DFT results

v2-sregTM run on SrRuGe3 (P63/mmc) (remark: doubtful: the average over energy may be far from the value at the Fermi level itself, and can even change the other way) finished: density of states within about 0.4 eV of the Fermi level = 0.376 states/eV per atom
DFT (LDA) run on WAs2 (C2/m), arsenic-site tellurium (6-fold site), 1/24 substitution finished: density of states within about 0.4 eV of the Fermi level = 0.431 states/eV per atom
DFT-PBEsol run on B2 MgTb, magnesium-site manganese, 25% Mn substitution finished: spin polarisation near the Fermi level = -77.04 %, net spin moment of the cell = 27.33 μB, largest spin moment on one atom = 5.847 μB
DFT-PBEsol run on RbMnVCl6(11-20) (P312), thickness t = 12.6 Å finished: density of states within about 0.2 eV of the Fermi level = 0.579 states/eV per atom, spin polarisation near the Fermi level = 100 %, largest spin moment on one atom = 4.380 μB
DFT-PBEsol run on In2Ga3As3Sb2 (Cm), (010) surface, 4.2 Å film finished: electron affinity = 3.78 eV
LDA (VWN) run on YPtAg(010) (Cmcm), thickness t = 19.0 Å finished: density of states within about 0.2 eV of the Fermi level = 0.440 states/eV per atom
MGGAC run on V3Mn2Al2 (R-3m), neutral aluminum vacancy, 28-site supercell (remark: doubtful: the cells may be in different spin or electronic states, so their differences needn't come from the stated change) finished: spin polarisation near the Fermi level = 24.27 %, net spin moment of the cell = 9.073 μB
OFR2 run on NaYP2O7 (P21) finished: theoretical widest gap near the Fermi level = 5.345 eV, theoretical gap between filled and empty levels = 5.345 eV
DFT-PBEsol run on BaSrHgSn (F-43m), tin-site silicon, 1/8 substitution finished: theoretical gap between filled and empty levels = 0.076 eV
rev-vdW-DF2 run on Po3Bi2 (R-3m), two-dimensional (2D) nanosheet, number of layers: 2 finished: ionization potential = 4.93 eV
r²SCAN+SOC run on MgGa3 (I4/mmm), neutral gallium vacancy (site 1 of 2), 36-site supercell, μ_Mg at the Mg-rich limit (remark: doubtful: it includes the strain energy of another functional's geometry) finished: defect formation energy = 0.13 eV
TPSS run on Cs2Rb3CuSb2 (R3m) (remark: doubtful: it includes the strain energy of another functional's geometry) finished: energy of mixing from Cs5CuSb2 and Rb5CuSb2 in the R-3m structure = -10.24 meV/atom